Simulation summary

According to DFT (PBE), SiO₂ (I4₁/amd) (remark: doubtful: it includes the strain energy of another functional's geometry) has an energy relative to the C2221 phase of 231.8 meV/atom.